formula, case, theory, remark, result
wurtzite AlN, "Ir-for-Al substitution, charge 0, spin 1, about C3v symmetry, nucleus: Al with 4 N at 1.89 to 1.90 Å, 5.4 Å from the atom with the most spin, mean of 3 alike", DD-PBE0 on HSE06 geometries, -, aluminum-27 nuclear quadrupole coupling eQV_zz/h 1.84 MHz; net spin within the atom's Voronoi cell 0.001 electrons
corundum (Al2O3), "complex of a F-for-O substitution and a Mg-for-Al substitution, charge +1, spin 1/2, about C1 symmetry, nucleus: Al with 6 O at 1.83 to 1.98 Å, 1.88 Å from the atom with the most spin", hybrid DFT (HSE06), "HSE06, which gave the structure, may spread the hole too far", aluminum-27 nuclear quadrupole coupling eQV_zz/h -2.20 MHz; asymmetry of the EFG tensor 0.23; net spin within the atom's Voronoi cell -0.008 electrons; s-orbital spin population in the atom's PAW sphere -0.003 electrons; p-projected spin magnetization within the atom's PAW sphere -0.005 electrons; integrated d spin density inside the atomic PAW sphere -0.002 electrons